atomic H adsorbed on fluorinated wurtzite ZnO(0001), with 5.6 bridging F per nm², θ = 0.92 nm⁻² by r2SCAN+rVV10 (remark: a self-trapped state could be lower; the gap nearly closes, so it's sensitive to the cell and method; the slab has an unscreened polarization field; a bond of the surface opens) -> non-local van der Waals contribution to the adsorption energy -0.03 eV, zero-point energy change upon adsorption (ΔZPE) 0.24 eV, highest-frequency harmonic mode of the adsorbate 1427 cm-1
PH₃ on pristine rutile-type SnO₂(110), molecular adsorption, coverage 0.78 nm⁻² by r2SCAN+rVV10 (remark: electrons probably enter the slab's conduction band, so it's sensitive to the cell and method; a lower structure may have been missed) -> non-local van der Waals contribution to the adsorption energy -0.19 eV, zero-point energy change upon adsorption (ΔZPE) 0.18 eV, highest-frequency harmonic mode of the adsorbate 2530 cm-1
F₂ on clean Mo(110), coverage 0.89 per nm², reacted: split into 2 × F (on Mo), 1 F-F bond opened by r2SCAN+rVV10 -> non-local van der Waals contribution to the adsorption energy -0.16 eV
atomic H adsorbed on GaN(10-10), with one OH on each top Ga and one H on each top N, θ = 1.01 nm⁻² by r2SCAN+rVV10 (remark: a self-trapped state could be lower; the gap nearly closes, so it's sensitive to the cell and method) -> non-local van der Waals contribution to the adsorption energy -0.06 eV, zero-point energy change upon adsorption (ΔZPE) 0.31 eV, highest-frequency harmonic mode of the adsorbate 3572 cm-1
SiH₄/(2×2)-O/Ru(0001) with a quarter monolayer of hcp-site O, coverage 0.99 per nm², reacted: split into SiH2 (on Ru) and 2 × H (on Ru), 2 Si-H bonds opened by r2SCAN+rVV10 -> non-local van der Waals contribution to the adsorption energy -0.36 eV
Si₂H₆ on clean Rh(111), coverage 1.01 per nm², reacted: split into Si2H2 (on Rh) and 4 × H (on Rh), 4 Si-H bonds opened by r2SCAN+rVV10 -> non-local van der Waals contribution to the adsorption energy -0.58 eV
HCl adsorbed on bare Ti(0001), coverage 0.84 per nm², reacted: split into Cl (on Ti) and H (on Ti), 1 Cl-H bond opened by r2SCAN+rVV10 (remark: the slab's magnetism is unchecked; the slab's magnetism is probably much exaggerated) -> non-local van der Waals contribution to the adsorption energy -0.17 eV
HCl on pristine rutile-type TiO₂(110), coverage 0.87 per nm², reacted: split into Cl (on Ti) and H (on O), 1 Cl-H bond opened by r2SCAN+rVV10 -> non-local van der Waals contribution to the adsorption energy -0.19 eV